At the rev-vdW-DF2 level, the elementary step IrF6* → IrF5* + F* on Zn-covered Ir(111) with 15.5 preadsorbed Zn atoms per nm² (in-plane cell area 1.03 nm²) shows a stretched Ir-F bond length in the TS geometry (bond breaking) of 2.90 Å, a magnitude of the TS imaginary frequency with the slab atoms held fixed of 114 1/cm, a net Bader charge on the adsorbate in the activated complex of -2.12 e and a zero-point energy contribution to the forward activation barrier of -0.02 eV.